Calculated properties

Compound	Space group	Functional	Result
BaCu$_{5}$Al	P$\bar{3}$, #147	r²SCAN	ρ 5.96 g/cc; atomization energy per atom 3.68 eV atom⁻¹; DOS at E$_{F}$ 0.46 per eV per atom
Mg$_{2}$GeSeBrCl$_{3}$	P$\bar{3}$m1, #164	r²SCAN	computed energy gap 2.48 eV
Fe$_{5}$NiAl$_{4}$	R3m, #160	r²SCAN	total magnetic moment per atom 0.00 μB/atom
PbSnO$_{4}$	Cmmm, #65	r²SCAN	total magnetic moment per atom 0.00 μB/atom
Ti$_{2}$OsO$_{6}$	P4$_{2}$/mnm, #136	r²SCAN	computed energy gap 0.55 eV
AcNiZn	Pnma, #62	r²SCAN	B$_{0}$ 57 GPa
Zn$_{15}$SnTe$_{16}$(100) slab	I$\bar{4}$3m, #217	r2SCAN+rVV10	surface energy 0.73 J/m^2
Rb$_{2}$B$_{3}$C$_{22}$	P$\bar{6}$2m, #189	r²SCAN	total magnetic moment per atom 0.00 μB/atom